gaseous trichlorooxovanadium (VOCl3), O atom (bonded to V), isolated molecule
functional: r²SCAN+rVV10
oxygen–vanadium bond length: 1.56 angstrom